First-principles data

1. ZrPtSi₄ (space group Amm2), at 6 gigapascals: WC density of states within about 0.2 eV of the Fermi level 0.453 states/eV per atom
2. PtPd2TiSi4 (space group Pm): PBE density of states within about 0.2 eV of the Fermi level 0.549 states/eV per atom